First-principles data

1. stannite CZSiS (I4̄2m), Cl_S defect, 1-in-16 replacement: r2SCAN+D3(BJ)-ATM calculated maximum gap around the Fermi energy 1.353 eV, calculated ε(lowest unoccupied) − ε(highest occupied) 0.000 eV [experiment: undoped Cu2ZnSiS4 (orthorhombic, wurtzite-derived, Pmn21): band gap 3.04 eV]
2. As2SSe2 (C2/m), Sb substituting for As (6-fold site), 1 in 12: HSE06+D3(BJ) calculated maximum gap around the Fermi energy 1.047 eV, calculated ε(lowest unoccupied) − ε(highest occupied) 1.047 eV [experiment: undoped As2SSe2 (amorphous): optical gap 1.94 eV]
3. rhombohedral InGa₆P₃As₄ (R3m): revPBE0 calculated maximum gap around the Fermi energy 2.226 eV, calculated ε(lowest unoccupied) − ε(highest occupied) 2.226 eV
4. La2BiO5 (C2), S substituting for O (site 2 of 5), 1 in 20: hybrid DFT (HSE06) calculated maximum gap around the Fermi energy 1.662 eV, calculated ε(lowest unoccupied) − ε(highest occupied) 1.662 eV
5. Ba2LaRuO6 (R-3), neutral La-on-Ba antisite, 30-atom cell: HSE12s (remark: not the ground state; doubtful) calculated maximum gap around the Fermi energy 1.103 eV
6. tetragonal GaAl₃P₂As₂ (P4̄m2): r2SCAN0 calculated maximum gap around the Fermi energy 2.997 eV, calculated ε(lowest unoccupied) − ε(highest occupied) 2.997 eV
7. trigonal RbGaSbH (P3m1), neutral Rbᵢ defect, periodic cell with 36 atoms: hybrid DFT (HSE06) calculated maximum gap around the Fermi energy 1.315 eV, calculated ε(lowest unoccupied) − ε(highest occupied) 0.000 eV
8. stannite-type CCdTS: TM calculated maximum gap around the Fermi energy 0.246 eV, calculated ε(lowest unoccupied) − ε(highest occupied) 0.085 eV [experiment: band gap 1.41 eV]